compound & space group & system & functional & remark & highest optical phonon frequency at Γ [cm-1] \\
\hline
Co5 Ge4 Ni1 Pt2 & Fmm2, No. 42 & - & DFT (r2SCAN) & doubtful; without LO-TO splitting & 328 \\
Al7 Ru1 & Cmmm, No. 65 & - & PET-OMAD-S (machine-learned potential) & without LO-TO splitting & 362 \\
ordered Cd0.25Zn0.75Se0.25Te0.75 & Pmm2, No. 25 & - & DFT (PBEsol) & without LO-TO splitting & 202 \\
PdNi2Ga & P4/mmm & -1.6% biaxial strain in the (110) plane & PET-OMat-S (machine-learned potential) & without LO-TO splitting & 265 \\
CuIn5 & P4/mmm & - & DFT (r2SCAN) & without LO-TO splitting & 126 \\
Co2ZrGe2 & I4/mmm & +1.6% biaxial strain in the (110) plane & PET-OMat-S (machine-learned potential) & without LO-TO splitting & 319 \\
B2 CoAl & Pm-3m & +3.6% shear strain between [110] and [001] & HISS & without LO-TO splitting & 381 \\
Hg2 Se2 Te1 Zn1 & I-4m2, No. 119 & - & DFT (PBEsol) & without LO-TO splitting & 190 \\
N3 Nb1 Ti1 Zr1 & P312, No. 149 & - & DFT (PBEsol) & without LO-TO splitting & 552 \\
Ca1 H6 Lu1 Na1 & P-6, No. 174 & -1.5% equibiaxial strain in (0001), other strain components zero & DFT (r2SCAN) & without LO-TO splitting & 1287 \\
Sc2 Zn1 Zr1 & P4/mmm, No. 123 & - & DFT (PBEsol) & without LO-TO splitting & 207 \\
Si1 V5 & Cmmm, No. 65 & under 4.5 GPa pressure & hybrid DFT (HSE06) & without LO-TO splitting & 425 \\